Calculated properties

InSbS3 [Cmc21], -1.2% uniaxial strain along [010] by r²SCAN+D3(BJ) (remark: without LO-TO splitting) -> maximum zone-center phonon frequency (no LO-TO splitting) 319 cm-1